Computed values

- α-cristobalite SiO2(101) with 4.9 single silanols per nm², etch step (*O)3Si(SH) + H2O(g) → (*O)2Si(OH)(SH) + *OH (H2O breaking the Si-O back bond), 1.63 nm² cell: r²SCAN+rVV10 highest occupied orbital energy of the initial slab on the absolute vacuum scale -7.30 eV, position of the slab's lowest empty level prior to reaction, with the vacuum level set to zero -1.63 eV, outward dipole moment of the cell at the TS relative to the unreacted surface 0.16 e Å
- initially bare Si(100), with buckled dimers (p(2×2)), after adsorbing 1.7 HF per nm², 1.18 nm² cell: r²SCAN+rVV10 (remark: this method missed its lab check on level shifts) valence band maximum of the slab relative to vacuum -5.53 eV, vacuum-aligned CBM energy of the slab -4.81 eV